| Formula | Space group | Case | Method | Remark | Substitution energy [eV] |
|---|---|---|---|---|---|
| InAlPAs | No. 24 | Cd-on-Al substitution (Cd_Al), 1-in-8 replacement | r2SCAN+D3(BJ)-ATM | - | 1.84 |
| Ba4SbSe2Br | I4/mmm | S substituting for Se, 1 in 8 | r2SCAN+D4 | doubtful: it includes the strain energy of another functional's geometry | -0.01 |
| β-zinc molybdate | - | Pb-on-Zn substitution (Pb_Zn), 1-in-8 replacement | r2SCAN+SOC | - | 1.95 |
| SrTa4O11 | P6322 | Sb substituting for Ta (site 1 of 2), 1 in 8 | r2SCAN+rVV10 | - | 5.43 |
| magnesium silver indium telluride Mg2AgInTe4 | No. 121 | Ga-on-In substitution (Ga_In), 1-in-4 replacement | PET-OMat-S (machine-learned potential) | - | 0.09 |
| Ni6Au2Cu2In5 | P3m1 | Co substituting for Ni (site 2 of 6), 1 in 18 | SevenNet-0 (machine-learned potential) | - | 0.58 |
| intermetallic Ta3Ir | No. 223 | Pt-on-Ir substitution (Pt_Ir), 1-in-8 replacement | PET-OMat-S (machine-learned potential) | - | 0.15 |
| GaGeO3 | No. 162 | Si-on-Ga substitution (Si_Ga), 1-in-6 replacement | r2SCAN | - | 0.05 |
| copper thiophosphate (Cu3PS4) | No. 121 | As-on-P substitution (As_P), 1-in-4 replacement | PBEsol | - | 0.72 |
| scandium titanium nitride Sc2TiN3 | No. 139 | B-on-N substitution (B_N) (next to 5 Sc and 1 Ti), 1-in-15 replacement | HSE06 | - | 4.41 |
| Ni4Cu3Al | Pmm2 | Sn substituting for Al, 1 in 4 | LDA | doubtful: it includes the strain energy of another functional's geometry | 1.72 |
| C15 NbCr2 | No. 227 | Cu-on-Cr substitution (Cu_Cr), 1-in-16 replacement | MS0 | - | 0.18 |
| intermetallic RuCu3Al6 | No. 156 | In-on-Al substitution (In_Al) (site 1 of 6), 1-in-18 replacement | PET-OMAD-S (machine-learned potential) | - | 0.63 |
| In3BAs2Sb2 | P1 | Ge substituting for In (site 1 of 3), 1 in 12 | mBEEF | doubtful: it includes the strain energy of another functional's geometry | 1.19 |
| YPt2Ni3 | P6/mmm | Lu substituting for Y, 1 in 6 | PET-OMat-S (machine-learned potential) | - | -0.04 |
| cobalt nickel silicide CoNiSi4 | No. 59 | Ru-on-Co substitution (Ru_Co), 1-in-4 replacement | rSCAN | doubtful: it includes the strain energy of another functional's geometry | 0.56 |